Relaxed structures from a DFT study of the reaction PH3(g) → PH2* + H* (dissociative adsorption; PH2 goes to the Al atom and H to the Sb atom) at two bonded surface atoms (bare Al and bare Sb) on clean AlSb(110)

They can include metastable forms and reference structures, such as a clean host or a free molecule. Learned potentials proposed many of the starting structures, and made any amorphous part.

A slab (Al30H15PSb30), relaxed in r2SCAN+rVV10 with the first 24 atoms held:
76
Lattice="13.0637 0 0 0 12.3166 0 0 0 25" pbc="T T F"
H 2.177 3.626 6
H 6.532 3.626 6
H 10.886 3.626 6
H 2.177 9.784 6
H 6.532 9.784 6
H 10.886 9.784 6
H 0 0.912 6.114
H 4.355 0.912 6.114
H 8.709 0.912 6.114
H 0 7.071 6.114
H 4.355 7.071 6.114
H 8.709 7.071 6.114
Al 0 0 7.404
Al 4.355 0 7.404
Al 8.709 0 7.404
Sb 2.177 4.619 7.404
Sb 6.532 4.619 7.404
Sb 10.886 4.619 7.404
Al 0 6.158 7.404
Al 4.355 6.158 7.404
Al 8.709 6.158 7.404
Sb 2.177 10.777 7.404
Sb 6.532 10.777 7.404
Sb 10.886 10.777 7.404
Al 6.532 3.004 9.55
Al 2.174 9.159 9.547
Al 6.532 9.158 9.547
Al 10.889 9.158 9.547
Sb -0.001 1.467 9.604
Sb 4.355 1.465 9.604
Sb 8.708 1.465 9.605
Al 2.178 3.004 9.55
Al 10.885 3.005 9.551
Sb 0 7.618 9.607
Sb 4.354 7.623 9.606
Sb 8.71 7.623 9.606
Al 4.356 12.225 11.747
Al 8.706 12.224 11.748
Sb 2.179 4.523 11.76
Sb 6.531 4.524 11.759
Sb 10.884 4.523 11.761
Al 0 6.07 11.756
Al 4.353 6.075 11.757
Al 8.709 6.075 11.757
Sb 2.175 10.68 11.756
Sb 6.531 10.671 11.759
Sb 10.887 10.679 11.755
Al -0.001 12.235 11.752
Sb 0 1.508 13.909
Sb 4.354 1.487 13.905
Sb 8.71 1.486 13.906
Sb 0 7.619 13.918
Sb 4.35 7.641 13.931
Sb 8.714 7.641 13.931
Al 2.186 3.048 14.016
Al 6.532 3.034 14.006
Al 10.878 3.048 14.017
Al 2.162 9.186 14
Al 6.532 9.187 14.011
Al 10.902 9.185 13.999
Al 4.348 5.595 15.593
Al 8.714 5.595 15.593
Al -0.001 11.793 15.568
Al 4.37 11.778 15.575
Al 8.693 11.777 15.576
Al 0 5.771 15.822
Sb 2.178 10.519 16.339
Sb 10.885 10.518 16.338
Sb 2.181 4.319 16.36
Sb 6.531 4.324 16.357
Sb 10.882 4.32 16.36
Sb 6.531 10.487 16.366
P 0.001 7.123 17.877
H 1.084 7.99 18.13
H 11.985 7.994 18.132
H -0.001 6.352 19.056

A slab (Al30H15PSb30), relaxed in r2SCAN+rVV10 with the first 24 atoms held:
76
Lattice="13.0637 0 0 0 12.3166 0 0 0 25" pbc="T T F"
H 2.177 3.626 6
H 6.532 3.626 6
H 10.886 3.626 6
H 2.177 9.784 6
H 6.532 9.784 6
H 10.886 9.784 6
H 0 0.912 6.114
H 4.355 0.912 6.114
H 8.709 0.912 6.114
H 0 7.071 6.114
H 4.355 7.071 6.114
H 8.709 7.071 6.114
Al 0 0 7.404
Al 4.355 0 7.404
Al 8.709 0 7.404
Sb 2.177 4.619 7.404
Sb 6.532 4.619 7.404
Sb 10.886 4.619 7.404
Al 0 6.158 7.404
Al 4.355 6.158 7.404
Al 8.709 6.158 7.404
Sb 2.177 10.777 7.404
Sb 6.532 10.777 7.404
Sb 10.886 10.777 7.404
Al 2.179 2.986 9.518
Al 10.886 2.999 9.549
Al 6.533 9.16 9.548
Al 10.879 9.161 9.547
Sb 0 1.456 9.611
Sb 4.359 1.457 9.613
Sb 8.706 1.466 9.603
Al 6.532 3.005 9.552
Sb 0.001 7.633 9.6
Sb 4.36 7.62 9.614
Sb 8.708 7.617 9.612
Al 2.186 9.162 9.553
Sb 2.186 4.554 11.68
Al 13.053 6.076 11.74
Sb 6.537 4.52 11.761
Sb 10.882 4.522 11.759
Al 4.377 6.085 11.777
Al 8.706 6.079 11.772
Sb 2.183 10.663 11.777
Sb 6.539 10.67 11.763
Sb 10.874 10.68 11.756
Al 0 12.212 11.755
Al 4.362 12.218 11.761
Al 8.704 12.239 11.756
Al 2.191 2.98 13.82
Sb 4.385 1.483 13.929
Sb 8.698 1.499 13.92
Sb 13.061 1.48 13.914
Sb 13.058 7.675 13.893
Al 10.885 3.032 14.008
Al 6.537 3.085 14.04
Sb 4.359 7.573 13.974
Sb 8.7 7.632 13.953
Al 2.228 9.176 14.038
Al 6.499 9.174 14.012
Al 10.865 9.209 14.014
Al 8.659 5.591 15.637
Al 12.868 5.667 15.558
Al 0.028 11.788 15.612
Al 4.362 11.752 15.59
Al 8.713 11.774 15.581
Sb 2.217 4.622 15.941
Al 4.549 6.092 16.204
Sb 6.522 4.301 16.405
Sb 10.835 4.283 16.4
Sb 2.188 10.485 16.382
Sb 6.544 10.486 16.358
Sb 10.898 10.512 16.361
H 4.344 6.986 17.499
P 1.789 2.752 17.607
H 3.167 2.405 17.7
H 1.849 3.583 18.759

A slab (Al30H15PSb30), relaxed in r2SCAN+rVV10 with the first 24 atoms held:
76
Lattice="13.0637 0 0 0 12.3166 0 0 0 25" pbc="T T F"
H 2.177 3.626 6
H 6.532 3.626 6
H 10.886 3.626 6
H 2.177 9.784 6
H 6.532 9.784 6
H 10.886 9.784 6
H 0 0.912 6.114
H 4.355 0.912 6.114
H 8.709 0.912 6.114
H 0 7.071 6.114
H 4.355 7.071 6.114
H 8.709 7.071 6.114
Al 0 0 7.404
Al 4.355 0 7.404
Al 8.709 0 7.404
Sb 2.177 4.619 7.404
Sb 6.532 4.619 7.404
Sb 10.886 4.619 7.404
Al 0 6.158 7.404
Al 4.355 6.158 7.404
Al 8.709 6.158 7.404
Sb 2.177 10.777 7.404
Sb 6.532 10.777 7.404
Sb 10.886 10.777 7.404
Al 2.179 2.988 9.521
Al 10.886 2.999 9.549
Al 6.532 9.16 9.548
Al 10.881 9.161 9.547
Sb 0 1.457 9.612
Sb 4.359 1.458 9.612
Sb 8.707 1.467 9.603
Al 6.531 3.004 9.551
Sb 0.002 7.632 9.601
Sb 4.359 7.619 9.614
Sb 8.708 7.618 9.611
Al 2.186 9.162 9.552
Sb 2.185 4.546 11.691
Al 13.054 6.07 11.738
Sb 6.535 4.518 11.76
Sb 10.881 4.521 11.759
Al 4.375 6.082 11.775
Al 8.704 6.076 11.769
Sb 2.184 10.667 11.775
Sb 6.541 10.675 11.761
Sb 10.876 10.683 11.755
Al 0.001 12.215 11.757
Al 4.362 12.222 11.762
Al 8.705 12.243 11.756
Al 2.193 2.976 13.843
Sb 4.388 1.484 13.934
Sb 8.697 1.5 13.924
Sb 13.06 1.479 13.926
Sb 8.698 7.63 13.948
Sb 13.059 7.672 13.889
Al 10.885 3.035 14.009
Al 6.537 3.089 14.043
Sb 4.365 7.579 13.963
Al 2.229 9.172 14.029
Al 6.501 9.178 14.007
Al 10.863 9.201 14.005
Al 8.659 5.595 15.638
Al 12.878 5.682 15.576
Al 0.017 11.749 15.582
Al 4.364 11.747 15.587
Al 8.707 11.771 15.579
Sb 2.23 4.635 15.947
Al 4.546 6.108 16.197
Sb 6.52 4.313 16.405
Sb 10.839 4.291 16.4
Sb 2.186 10.478 16.376
Sb 6.542 10.481 16.359
Sb 10.888 10.495 16.355
H 2.66 1.94 17.168
H 0.699 2.512 17.385
H 4.359 7.013 17.487
P 1.961 2.975 17.858
